{"compound": "Pb3Cd2S3Te2", "space_group": "R3m", "method": "MACE-MPA-0 (machine-learned potential)", "elastic stiffness coefficient c44 [GPa]": 19.49, "Poisson's ratio (Hill)": 0.407, "isotropic aggregate VP [km s⁻¹]": 2.907, "S-wave velocity of the polycrystalline material [km s⁻¹]": 1.151, "Debye temperature from elastic constants [K]": 128.6}
{"compound": "Ga4Al2As5Sb", "space_group": "P3m1", "method": "PBEsol", "elastic stiffness coefficient c44 [GPa]": 30.19, "Poisson's ratio (Hill)": 0.263, "empirically predicted hardness HV [GPa]": 5.481, "isotropic aggregate VP [km s⁻¹]": 4.831, "S-wave velocity of the polycrystalline material [km s⁻¹]": 2.741, "Debye temperature from elastic constants [K]": 315.6}
{"compound": "SrCa2Au", "space_group": "P4mm", "method": "PET-OMat-S (machine-learned potential)", "elastic stiffness coefficient c44 [GPa]": 13.23, "Poisson's ratio (Hill)": 0.278, "isotropic aggregate VP [km s⁻¹]": 2.900, "S-wave velocity of the polycrystalline material [km s⁻¹]": 1.607, "Debye temperature from elastic constants [K]": 162.7}
{"compound": "FeCd2Ag", "space_group": "P4/mmm", "method": "MACE-MPA-0 (machine-learned potential)", "elastic stiffness coefficient c44 [GPa]": 37.33, "Poisson's ratio (Hill)": 0.348, "isotropic aggregate VP [km s⁻¹]": 3.625, "S-wave velocity of the polycrystalline material [km s⁻¹]": 1.751, "Debye temperature from elastic constants [K]": 224.1}
{"compound": "Co4NiAu", "space_group": "P4/mmm", "method": "MACE-MPA-0 (machine-learned potential)", "elastic stiffness coefficient c44 [GPa]": 102.0, "Poisson's ratio (Hill)": 0.311, "isotropic aggregate VP [km s⁻¹]": 5.104, "S-wave velocity of the polycrystalline material [km s⁻¹]": 2.674, "Debye temperature from elastic constants [K]": 385.6}
{"compound": "NaBGeO4", "space_group": "I-4", "method": "MACE-MPA-0+D3(BJ) (machine-learned potential)", "elastic stiffness coefficient c44 [GPa]": 43.46, "Poisson's ratio (Hill)": 0.281, "isotropic aggregate VP [km s⁻¹]": 6.589, "S-wave velocity of the polycrystalline material [km s⁻¹]": 3.637, "Debye temperature from elastic constants [K]": 532.0}
{"compound": "Rh2AlB2", "space_group": "I4/mmm", "method": "MACE-MPA-0 (machine-learned potential)", "elastic stiffness coefficient c44 [GPa]": 68.32, "Poisson's ratio (Hill)": 0.361, "isotropic aggregate VP [km s⁻¹]": 6.450, "S-wave velocity of the polycrystalline material [km s⁻¹]": 3.005, "Debye temperature from elastic constants [K]": 453.4}
{"compound": "Mg2IrAl3", "space_group": "P63/mmc", "method": "PET-OMat-S (machine-learned potential)", "elastic stiffness coefficient c44 [GPa]": 51.02, "Poisson's ratio (Hill)": 0.304, "isotropic aggregate VP [km s⁻¹]": 5.524, "S-wave velocity of the polycrystalline material [km s⁻¹]": 2.929, "Debye temperature from elastic constants [K]": 379.7}
{"compound": "RuPtGaAl", "space_group": "F-43m", "method": "N12", "elastic stiffness coefficient c44 [GPa]": 86.14, "Poisson's ratio (Hill)": 0.364, "isotropic aggregate VP [km s⁻¹]": 4.959, "S-wave velocity of the polycrystalline material [km s⁻¹]": 2.289, "Debye temperature from elastic constants [K]": 320.8}
{"compound": "ScYPt2", "space_group": "P4/mmm", "method": "PET-MAD-S 1.6 (machine-learned potential)", "elastic stiffness coefficient c44 [GPa]": 39.22, "Poisson's ratio (Hill)": 0.351, "isotropic aggregate VP [km s⁻¹]": 3.695, "S-wave velocity of the polycrystalline material [km s⁻¹]": 1.771, "Debye temperature from elastic constants [K]": 220.8}
{"compound": "IrNiSi4", "space_group": "R-3m", "method": "PET-OMAD-S (machine-learned potential)", "elastic stiffness coefficient c44 [GPa]": 46.46, "Poisson's ratio (Hill)": 0.380, "isotropic aggregate VP [km s⁻¹]": 5.606, "S-wave velocity of the polycrystalline material [km s⁻¹]": 2.467, "Debye temperature from elastic constants [K]": 342.5}
{"compound": "TaNbSi3C5", "space_group": "P3m1", "method": "PBEsol", "elastic stiffness coefficient c44 [GPa]": 66.94, "Poisson's ratio (Hill)": 0.285, "isotropic aggregate VP [km s⁻¹]": 7.670, "S-wave velocity of the polycrystalline material [km s⁻¹]": 4.207, "Debye temperature from elastic constants [K]": 613.3}